Simulation summary

DFT-LDA predicts that the (100) surface of Ti2TaW2Mo4 [C2/m] (6.4 Å film) has a work function of 4.11 eV.
r2SCAN meta-GGA predicts that V(Pt)^0 (site 1 of 4) in Pt4NiCuAl9 [No. 8] (45-atom host supercell) has an average outward displacement of the defect's nearest neighbors of -0.252 Å and a maximum change in position of a host atom of 0.636 Å.